Calculated properties

HoIr [Pm-3m, No. 221], neutral Ho vacancy, Ho-rich; r²SCAN; formation energy 4.37 eV
Sr4W3S7 [Fm-3m, No. 225], neutral S vacancy, S-rich; r²SCAN; formation energy 4.07 eV
Ca7CuAl17Se32 [P1], neutral Al vacancy, Al-rich; r²SCAN; formation energy 0.00 eV
Ca3Sc8ThO16 [P21, No. 4], neutral O vacancy, O-rich; r²SCAN; formation energy 6.66 eV
Na2B5C2N3 [C2221, No. 20], neutral N vacancy, N-rich; r²SCAN; formation energy 6.68 eV
SiB2N3 [P-6, No. 174], neutral N vacancy, N-rich; r²SCAN; formation energy 4.48 eV
CaY3CuAu3Si4 [Cmcm], neutral Cu vacancy, Cu-rich; r²SCAN; formation energy 0.90 eV
CsBa7Hf8N16 [Amm2, No. 38], neutral N vacancy, N-rich; r²SCAN; formation energy 0.31 eV
BaSr8CaSi4Se8 [P21/m, No. 11], neutral Se vacancy, Se-rich; r²SCAN; formation energy 4.76 eV
Ti4SnO10 [P-1, No. 2], neutral O vacancy, O-rich; r²SCAN; formation energy 4.10 eV
Ni3V2O8 [Cmce, No. 64], neutral O vacancy, O-rich; r2SCAN+U; formation energy 4.98 eV
Sr9Ge2S8 [P2, No. 3], neutral S vacancy, S-rich; r²SCAN; formation energy 5.03 eV
Sn8W8O33 [P1, No. 1], neutral O vacancy, O-rich; r2SCAN+U; formation energy 1.13 eV
Magnéli phase Ti6O11, neutral O vacancy, O-rich; r2SCAN+U; formation energy 5.56 eV
Bi4MgS7 [C2/m], neutral Bi vacancy, Bi-rich; r2SCAN+rVV10; formation energy 2.89 eV
Mg4W3TeO16 [P2, No. 3], neutral O vacancy, O-rich; r²SCAN; formation energy 2.47 eV
Fe2NiAl3 [P2/m], neutral Fe vacancy, Fe-rich; r²SCAN; formation energy 0.66 eV
Sm4RhSn4 [C2/m, No. 12], neutral Sn vacancy, Sn-rich; GGA-PBEsol; formation energy 2.49 eV
Cu2SnSeS2 [Cmc21, No. 36], neutral Cu vacancy, Cu-rich; r²SCAN; formation energy 0.56 eV
Cu3Au-type Pt3Cd, neutral Pt vacancy, Pt-rich; r²SCAN; formation energy 0.96 eV
TaNbC [P3m1, No. 156], neutral C vacancy, C-rich; r²SCAN; formation energy 3.39 eV
K2CdO2 [Pbcn, No. 60], neutral Cd vacancy, Cd-rich; r²SCAN; formation energy 4.17 eV
RbBa7Zr8O24 [Pm-3m, No. 221], neutral O vacancy, O-rich; r²SCAN; formation energy 0.39 eV
Hg7SnP4Br6 [P213, No. 198], neutral Hg vacancy, Hg-rich; r2SCAN+rVV10; formation energy 1.55 eV
YTa3N6 [P21/m, No. 11], neutral Ta vacancy, Ta-rich; r²SCAN; formation energy 7.27 eV
Ti4NbN5 [I4/mmm], neutral N vacancy, N-rich; r²SCAN; formation energy 1.66 eV
Sr4Sb2Te [I-42d, No. 122], neutral Te vacancy, Te-rich; r2SCAN+rVV10; formation energy 4.59 eV
Hf2NiRuSb2 [I-42d, No. 122], neutral Ni vacancy, Ni-rich; r²SCAN; formation energy 1.88 eV
Ca2W3O8 [Cm], neutral O vacancy, O-rich; r2SCAN+U; formation energy 4.85 eV
Li4Ca2Si2S3 [R-3m, No. 166], neutral S vacancy, S-rich; r²SCAN; formation energy 5.24 eV
Mg3AsN [I4/mcm], neutral N vacancy, N-rich; r²SCAN; formation energy 4.29 eV
Zn2OSe [I-42d], neutral Zn vacancy, Zn-rich; r²SCAN; formation energy 3.10 eV